First-principles data

PET-OMAD-S+D3(BJ) (machine-learned potential) run on WMoSe3Te in P3m1 finished: volume = 19.8 Å3/atom
rSCAN run on RuSi2 in Fm-3m finished: volume = 14.9 Å3/atom
PBEsol run on CuScO2 in P4/mmm finished: calculated density = 5.701 g/cm³, mean NN distance = 2.023 Å, cell parameter a = 3.814 Å, c-axis lattice parameter = 2.814 Å
MACE-MPA-0 (machine-learned potential) run on NaLiFe2P2 in P4mm finished: C44 = 25.82 GPa